beta-Si3N4 (P63/m, hexagonal), P_{Si}-P_{Si} pair, charge -1, spin 1/2, about C1 symmetry, nucleus: N with 2 Si at 1.73 Å and 1 P at 1.76 Å, 1.76 Å from the atom with the most spin / HSE06 (remark: this charge is never the stable one) / ¹⁴N principal hyperfine coupling constant (smallest in magnitude) -1.39 MHz / intermediate-magnitude principal value of the ¹⁴N hyperfine tensor -1.85 MHz / largest-magnitude principal value of the ¹⁴N hyperfine tensor 6.01 MHz / part of the ¹⁴N hyperfine constant a_iso due to core-electron spin polarization -2.12 MHz